DFT results

LiSrPO4 (P61), at 300 K by r2SCAN meta-GGA → median mean free path of heat-carrying phonons 22 nm, thermal-conductivity-weighted median phonon group velocity 3.1 km s⁻¹, median heat-carrier lifetime 7.8 ps